crystal	case	functional	remark	result
the gas-phase reaction Cu(dmap)2 → Cu(CH3N(CH3)CH2CHO)(dmap) + CH3	dmap: 1-dimethylamino-2-propoxide	ωB97M(2)//PBE0-D3(BJ)	not checked against measurements; a species has a lower, rearranged form	reaction enthalpy at 298 K 251.6 kJ/mol
the gas-phase abstraction NbF5 + SiCl3 → NbF4 + SiCl3F	-	ωB97M-V//ωB97X-D3(BJ)	this method missed its lab check on transition metals' reaction enthalpies	reaction enthalpy at 298 K -141.9 kJ/mol; Gibbs energy of reaction at 100 °C and 1 bar -143.9 kJ/mol; Gibbs energy of reaction at 200 °C and 1 bar -144.6 kJ/mol; Gibbs energy of reaction at 300 °C and 1 bar -145.3 kJ/mol; Gibbs energy of reaction at 400 °C and 1 bar -146.1 kJ/mol
gas-phase formation of Ti(NH2NH)Cl3 and HCl from TiCl4 and N2H4 by protonolysis	-	PBE0-D3(BJ)//ωB97X-D3(BJ)	the same calculation in ωB97M-V missed its lab check on transition metals' reaction enthalpies	reaction enthalpy at 298 K 0.6 kJ/mol
gas-phase reaction SiH3OC(CF3)(CHC(CF3)(O)) → SiHOC(CF3)(CHC(CF3)(O)) + H2	-	CCSD(T)//PBE0-D3(BJ)	not checked against measurements; a ground state's spin is unsure	reaction enthalpy at 298 K 116.4 kJ/mol
gas-phase reaction CoI2 → CoI + I	-	RPBE//PBE0-D3(BJ)	not checked against measurements; spin-orbit coupling is treated only roughly	reaction enthalpy at 298 K 261.6 kJ/mol
the gas-phase ligand exchange TaI5 + SiH2Cl2 → TaHI4 + SiHCl2I	-	PW6B95-D3(BJ)//ωB97X-D3(BJ)	not checked against measurements	reaction enthalpy at 298 K 29.7 kJ/mol
gas-phase NH3 oxidative addition at the rhodium center of [Rh(acac)(CO)] affording [RhH(acac)(NH2)(CO)]	acac: acetylacetonate	PW6B95-D3(BJ)//ωB97X-D3(BJ)	the same calculation in ωB97M-V missed its lab check on transition metals' reaction enthalpies; a species has a lower, rearranged form	reaction enthalpy at 298 K -22.0 kJ/mol
formation of MoO2(SiH2F)F from MoO2F2 and SiH2 via gas-phase insertion	-	r2SCAN-D4//ωB97X-D3(BJ)	the same calculation in ωB97M-V missed its lab check on transition metals' reaction enthalpies; a species has a lower, rearranged form	reaction enthalpy at 298 K -238.0 kJ/mol